Simulation summary

According to r2SCAN, CuPtCaGe2 (space group I-4m2, tetragonal) has an unscreened Drude plasma energy of 5.62 eV, a smallest principal value of unscreened ħω_p of 5.36 eV, a lowest plasmon excitation energy of 15.17 eV, a −ε′/ε″ (633 nm) of 0.30, an αs (opaque sample) of 40 % and a T_lum (film thickness 10 nm) of 50 %.

According to r2SCAN, Zn4ZrY5 (space group P4/mmm, tetragonal) has a mean atomic volume of 23.8 A^3/atom.

According to r²SCAN+U, AlFeLa2O6 (space group R-3, rhombohedral) has a 5d orbital population per La atom (occupied states) of 1.2, an occupied La 5d band center relative to the valence band maximum of -2.81 eV, a 4f orbital population per La atom (occupied states) of 0.2, an occupied La 4f band center relative to the valence band maximum of -1.93 eV, a 3d orbital population per Fe atom (occupied states) of 5.6 and an occupied Fe 3d band center relative to the valence band maximum of -5.53 eV.

According to r2SCAN, AlIn3La2 (space group Fmmm, orthorhombic) has an average La Bader charge of 1.29 e, an average In Bader charge of -0.89 e and an average Al Bader charge of 0.11 e.

According to r²SCAN+rVV10 shifted to the HSE06 gap, C12H17NO3 (space group P-1) has a refractive index (589 nm, 14° from c) of 1.53, a refractive index at 589 nm for light polarized at 40° to a of 1.74 and a refractive index at 589 nm for light polarized at 51° to a of 1.78.

At the r²SCAN+rVV10 level, SnTl2Cl6 (space group Fm-3m, cubic) shows an electron effective mass mn* (density of states) of 0.44 m_0, a Nc at 300 K of 7.3e+18 per cm³, an energy separation to the next conduction band of 4.01 eV, a mh of 1.5 m_0, a hole density-of-states effective mass of 5.6 m_0 and an effective density of states in the valence band at 300 K of 3.3e+20 per cm³.

At the r2SCAN level, Ga2Mn3CrC2 (space group P3m1, trigonal) shows a Fermi-level density of states of 0.33 per eV per atom.

At the r2SCAN level, AlGa2La (space group Cmcm, orthorhombic) shows a width of the photon-energy range with hyperbolic dispersion of 0.00 eV and an interband ε2 averaged over 800–2500 nm of 39.